electron-impact cracking of CF2I gas to CFI⁺ + F + 2e⁻; ωB97M-V//ωB97X-D3(BJ) (remark: not checked against measurements); thermodynamic threshold (T = 0 K): 13.47 eV
the gas-phase dissociative electron attachment e⁻ + InMe2(OAc) → InMe2 + OAc⁻; r²SCAN-D4//ωB97X-D3(BJ) (remark: not checked against measurements); thermodynamic threshold (T = 0 K): 1.36 eV